Computed values

Task: estimate the harmonic transition-state theory on RPBE//rev-vdW-DF2 result for the reaction AlH2(Cp)* → AlH(Cp)* + H* on Al/Rh-terminated RhAl(110) (remark: an adsorbate's ring lies on the surface, and has nearly left its metal).
Answer: log10 of the forward rate constant in s⁻¹ (200 °C) 12.7, log10 of the forward rate constant in s⁻¹ (300 °C) 12.8, log10 of the forward rate constant in s⁻¹ (400 °C) 12.8 and log10 of the backward rate constant in s⁻¹ (300 °C, per site at unit coverages) 12.5

Task: estimate the harmonic transition-state theory on RPBE//rev-vdW-DF2 result for the loss of one H atom from adsorbed CH3CHOH to the Pt(111) surface, leaving CH3CHO* and H*.
Answer: log10 of the forward rate constant in s⁻¹ (200 °C) 7.1, log10 of the forward rate constant in s⁻¹ (300 °C) 8.0, log10 of the forward rate constant in s⁻¹ (400 °C) 8.7 and log10 of the backward rate constant in s⁻¹ (300 °C, per site at unit coverages) 13.1

Q: What does harmonic transition-state theory on rev-vdW-DF2 give for the reaction H2O* + O* → 2 OH* on Si-terminated TaSi2(10-12) precovered with 11.8 O per nm² (1.53 nm² of surface per periodic cell) (remark: this method missed its lab check on clean surfaces' barriers; the surface itself rearranges; the layer rearranges into a lower form than its reference; the layer has a lower arrangement that the search missed; the barrier may be too low, as DFT didn't follow the whole path)?
A: The log10 of the forward rate constant in s⁻¹ (200 °C, per site at unit coverages) is 8.3, the log10 of the forward rate constant in s⁻¹ (300 °C, per site at unit coverages) is 9.0, the log10 of the forward rate constant in s⁻¹ (400 °C, per site at unit coverages) is 9.5 and the log10 of the backward rate constant in s⁻¹ (300 °C, per site at unit coverages) is -8.1.

Task: estimate the harmonic transition-state theory on r2SCAN+rVV10//rev-vdW-DF2 result for the dissociation of Zn(C2H5)2* into Zn(C2H5)* and C2H5* on the Mo(110) surface precovered with C2H5 at 3.6 nm⁻² (1.12 nm² of surface per periodic cell) (remark: the same calculation in rev-vdW-DF2 missed its lab check on clean surfaces' barriers; the layer rearranges into a higher form than its reference, and a lower one may exist; an adsorbed state may be short-lived; may be too fast, as any rise to the separated fragments isn't counted).
Answer: log10 of the forward rate constant in s⁻¹ (200 °C) 12.1, log10 of the forward rate constant in s⁻¹ (300 °C) 12.3 and log10 of the forward rate constant in s⁻¹ (400 °C) 12.5

Task: estimate the harmonic transition-state theory on r2SCAN+rVV10//rev-vdW-DF2 result for the reaction (Cp)* → cyclo[CCHCHCHCH]* + H* on Al-terminated D023-ZrAl3(110) (remark: the same calculation in rev-vdW-DF2 missed its lab check on barriers).
Answer: log10 of the forward rate constant in s⁻¹ (200 °C) 0.8, log10 of the forward rate constant in s⁻¹ (300 °C) 2.9, log10 of the forward rate constant in s⁻¹ (400 °C) 4.4 and log10 of the backward rate constant in s⁻¹ (300 °C, per site at unit coverages) 4.5

Q: What does harmonic transition-state theory on r2SCAN+rVV10//rev-vdW-DF2 give for the reaction Si2H6* → SiH3SiH2* + H* on Si-terminated tetragonal MoSi2(112) precovered with 3.6 (Cp) per nm² (1.65 nm² of surface per periodic cell) (remark: the same calculation in rev-vdW-DF2 missed its lab check on clean surfaces' barriers; the layer rearranges into a higher form than its reference, and a lower one may exist; the search may have missed a lower arrangement of the layer)?
A: The log10 of the forward rate constant in s⁻¹ (200 °C) is -0.8, the log10 of the forward rate constant in s⁻¹ (300 °C) is 1.3, the log10 of the forward rate constant in s⁻¹ (400 °C) is 2.7, the log10 of the backward rate constant in s⁻¹ (300 °C, per site at unit coverages) is 3.0 and the log10 of the reaction probability per collision from the gas (300 °C, if the layer doesn't block it) is -11.4.

Task: estimate the harmonic transition-state theory on RPBE//rev-vdW-DF2 result for the reaction Ru(cymene)(tmm)* → Ru(CH2C(CH)CH2)(cymene)* + H* on Ru(0001) precovered with 7.5 NH per nm² (1.59 nm² cell, cymene: p-cymene, tmm: trimethylenemethane) (remark: the layer has a lower arrangement that the search missed; may be too fast, as any rise to the separated fragments isn't counted; the reactant is unbound in this method, so this means little).
Answer: log10 of the forward rate constant in s⁻¹ (200 °C) -2.7, log10 of the forward rate constant in s⁻¹ (300 °C) 0.0 and log10 of the forward rate constant in s⁻¹ (400 °C) 1.9

Q: What does harmonic transition-state theory on optB88-vdW//rev-vdW-DF2 give for the reaction Ir(cod)(Cp)* + O* → Ir(cyclo[CCHCHCHCH])(cod)* + OH* on Ir(211) precovered with 7.7 O per nm² (1.82 nm² cell, cod: 1,5-cyclooctadiene) (remark: the same calculation in rev-vdW-DF2 missed its lab check on clean surfaces' barriers; the barrier may be too low, as DFT didn't follow the whole path; may be too fast, as any rise to the separated fragments isn't counted)?
A: The log10 of the forward rate constant in s⁻¹ (200 °C, per site at unit coverages) is 6.0, the log10 of the forward rate constant in s⁻¹ (300 °C, per site at unit coverages) is 7.2 and the log10 of the forward rate constant in s⁻¹ (400 °C, per site at unit coverages) is 8.1.

Q: What does harmonic transition-state theory on RPBE//rev-vdW-DF2 give for the reaction Rh(C2H4)2(Cp)* → Rh(cyclo[CCHCHCHCH])(C2H4)2* + H* on Rh(211) precovered with 7.9 NH per nm² (1.78 nm² cell) (remark: may be too fast, as any rise to the separated fragments isn't counted; the reactant is unbound in this method, so this means little)?
A: The log10 of the forward rate constant in s⁻¹ (200 °C) is -2.2, the log10 of the forward rate constant in s⁻¹ (300 °C) is 0.3 and the log10 of the forward rate constant in s⁻¹ (400 °C) is 2.1.

Q: What does harmonic transition-state theory on rev-vdW-DF2 give for the reaction IrCl(CO)3* → IrCl(CO)2* + CO* on Si-terminated IrSi(011) (axes b < a < c) precovered with 19.1 Ir per nm² (1.57 nm² of surface per periodic cell) (remark: this method missed its lab check on clean surfaces' barriers; an adsorbed state may be short-lived; it may split as it lands; may be too fast, as any rise to the separated fragments isn't counted)?
A: The log10 of the forward rate constant in s⁻¹ (200 °C) is 12.2, the log10 of the forward rate constant in s⁻¹ (300 °C) is 12.3 and the log10 of the forward rate constant in s⁻¹ (400 °C) is 12.3.

Q: What does harmonic transition-state theory on RPBE//rev-vdW-DF2 give for Al(CH3)Cl2* → Al(CH3)Cl* + Cl* on Al-precovered Al/Co-terminated CoAl(110) (13.2 Al/nm²) (0.91 nm² of surface per periodic cell) (remark: a bond is so stretched that an adsorbate may be little more than its pieces; the saddle has no imaginary mode on a rigid slab; may be too fast, as any rise to the separated fragments isn't counted; a reactant or product has no intact minimum; further bonds break past the saddle)?
A: The log10 of the forward rate constant in s⁻¹ (200 °C) is 10.9, the log10 of the forward rate constant in s⁻¹ (300 °C) is 11.2 and the log10 of the forward rate constant in s⁻¹ (400 °C) is 11.3.

Q: What does harmonic transition-state theory on r2SCAN+rVV10//rev-vdW-DF2 give for the reaction Al(C2H5)2(acac)* → Al(C2H5)(acac)* + C2H5* on Al-terminated NiAl(100) (acac: acetylacetonate) (remark: the same calculation in rev-vdW-DF2 missed its lab check on barriers)?
A: The log10 of the forward rate constant in s⁻¹ (200 °C) is 9.0, the log10 of the forward rate constant in s⁻¹ (300 °C) is 9.5, the log10 of the forward rate constant in s⁻¹ (400 °C) is 9.8, the log10 of the backward rate constant in s⁻¹ (300 °C, per site at unit coverages) is 2.3 and the log10 of the reaction probability per collision from the gas (300 °C) is 0.0.